Calculated properties

C7 Nb2 P1 Si2 Ta4 [Pm], close pair
functional: DFT-PBEsol
density of states within about 0.4 eV of the Fermi level: 0.313 states/eV per atom

Ba7Ca [Fm-3m], Li substituting for Ca, 1 in 4
functional: DFT-PBEsol
density of states within about 0.4 eV of the Fermi level: 1.660 states/eV per atom

Eu1 Fe4 P12 [Im-3], O_i^× center, 34-atom cell
functional: DFT-r2SCAN
density of states within about 0.4 eV of the Fermi level: 0.326 states/eV per atom
spin polarisation near the Fermi level: 53.49 %
net spin moment of the cell: 12.2 μB
largest spin moment on one atom: 6.308 μB

Ta5 Ti5 W2 [C2/m]
functional: DFT-HSE06
density of states within about 0.4 eV of the Fermi level: 0.921 states/eV per atom

Cr [Pm-3n], Zr_Cr center (12-fold site), 1 in 32
functional: HISS
density of states within about 0.4 eV of the Fermi level: 0.454 states/eV per atom

Al3 La2 Zn2 [Cmcm]
functional: DFT-r2SCAN
density of states within about 0.4 eV of the Fermi level: 0.519 states/eV per atom

PdAl2 [Fm-3m], Li substituting for Al, 1 in 32
functional: HSE12s
remark: doubtful
density of states within about 0.4 eV of the Fermi level: 0.299 states/eV per atom

Co7 Ge6 Ti4 [Im-3m], V_Co^× center (6-fold site), 34-atom cell
functional: HISS
density of states within about 0.4 eV of the Fermi level: 0.471 states/eV per atom

C1 Mn2 Sc2 Si2 [I4/mmm]
functional: DFT-HSE06
density of states within about 0.4 eV of the Fermi level: 0.423 states/eV per atom
spin polarisation near the Fermi level: 31.06 %
largest spin moment on one atom: 1.715 μB

Cu2 Ni1 Sr1 [R3m], V_Cu^× center (site 2 of 2), 32-atom cell
functional: DFT-HSE06
density of states within about 0.4 eV of the Fermi level: 0.350 states/eV per atom

Pd3 Se2 Tl2 [R-3m], P_Se center, 1 in 8
functional: DFT-r2SCAN
density of states within about 0.4 eV of the Fermi level: 0.471 states/eV per atom

Y2PtAl [P4/mmm], neutral Pt-on-Al antisite, 32-atom cell
functional: DFT-HSE06
density of states within about 0.4 eV of the Fermi level: 0.385 states/eV per atom

TaWS2Te2 [P3m1], As substituting for Te (site 2 of 4), 1 in 12
functional: HSE06+D3(BJ)
remark: doubtful: the average over energy may be far from the value at the Fermi level itself, and can even change the other way
density of states within about 0.4 eV of the Fermi level: 0.394 states/eV per atom

Ni1 Pd1 Si1 Y2 [Cm]
functional: MS-B86bl
density of states within about 0.4 eV of the Fermi level: 0.645 states/eV per atom

C4 Hf2 Sc1 Ta1 [P2/m], V_Hf^× center (site 1 of 2), 32-atom cell
functional: AM05
density of states within about 0.4 eV of the Fermi level: 0.281 states/eV per atom

Al4 Ir3 Pt1 [P4/mmm]
functional: DFT-r2SCAN
density of states within about 0.4 eV of the Fermi level: 0.180 states/eV per atom

Ag1 Al3 Ni1 [P3m1]
functional: DFT-HSE06
density of states within about 0.4 eV of the Fermi level: 0.179 states/eV per atom

Al6 Rh1 Zn2 [P31m], Zn_Al^× center (13-fold site), 27-atom cell
functional: DFT-r2SCAN
density of states within about 0.4 eV of the Fermi level: 0.334 states/eV per atom

TiVGe [P4/nmm]
functional: DFT-PBEsol
density of states within about 0.4 eV of the Fermi level: 0.596 states/eV per atom

AgIn4Bi [Pm]
functional: DFT (LDA)
density of states within about 0.4 eV of the Fermi level: 0.417 states/eV per atom

Au2 Hf1 In1 [Fm-3m], Pb_In center, 1 in 8
functional: DFT-HSE06
density of states within about 0.4 eV of the Fermi level: 0.284 states/eV per atom

Au3 Cu8 [C2/m], V_Au^× center (next to 12 Cu), 33-atom cell
functional: DFT-r2SCAN
density of states within about 0.4 eV of the Fermi level: 0.293 states/eV per atom

MgCo2BiO6 [R3], neutral Co vacancy (site 1 of 2), 40-atom cell
functional: r²SCAN+rVV10
density of states within about 0.4 eV of the Fermi level: 0.173 states/eV per atom

As3 Rh6 Si1 Sr1 [P-6m2], Rh_i^× center, 33-atom cell
functional: r²SCAN+SOC
density of states within about 0.4 eV of the Fermi level: 0.413 states/eV per atom

Au1 Cu2 S4 Si1 [I-42m]
functional: MGGAC
remark: doubtful: the average over energy may be far from the value at the Fermi level itself, and can even change the other way
density of states within about 0.4 eV of the Fermi level: 0.534 states/eV per atom

Hf5 Te4 [I4/m], La_Hf center (12-fold site), 1 in 15
functional: HISS
density of states within about 0.4 eV of the Fermi level: 0.446 states/eV per atom

Ge4 Nb1 Ni3 Ti4 [Pm], Cu_Ni center (3-fold site), 1 in 6
functional: r²SCAN+rVV10
density of states within about 0.4 eV of the Fermi level: 0.635 states/eV per atom

Nb6 Rh1 W1 [Pm-3]
functional: DFT-HSE06
density of states within about 0.4 eV of the Fermi level: 0.749 states/eV per atom

Ag3 Mg1 [C2/m]
functional: vdW-DF-C09
density of states within about 0.4 eV of the Fermi level: 0.259 states/eV per atom

Co1 S4 V2 [C2/m]
functional: LDA+SOC
density of states within about 0.4 eV of the Fermi level: 0.643 states/eV per atom

ordered MnCl0.5I2.5 [Amm2]
functional: rev-vdW-DF2
density of states within about 0.4 eV of the Fermi level: 0.625 states/eV per atom
spin polarisation near the Fermi level: 72.05 %
largest spin moment on one atom: 3.718 μB

WSi7C8 [Pm], B substituting for C (site 2 of 8), 1 in 16
functional: DFT-HSE06
density of states within about 0.4 eV of the Fermi level: 0.128 states/eV per atom